Simulation summary

Crystal  Symmetry  Theory  Energy of formation [eV/atom]
Ag3PtGa3Ge2  P-62m  PET-MAD-S 1.6 (machine-learned potential)  0.03
ordered Ba0.5Sr0.5ZrO3  Amm2, No. 38  MACE-MPA-0 (machine-learned potential)  -3.37